First-principles data

We ran DFT (PBEsol) on Ti₂CoRuPt₂Al₂ (C222, No. 21) (remark: doubtful: the cell and its end members may not have kept one structure) and found that its energy relative to the composition-weighted average of TiCoPtAl and TiRuPtAl in their I4̄m2 forms is 9.820 meV atom⁻¹.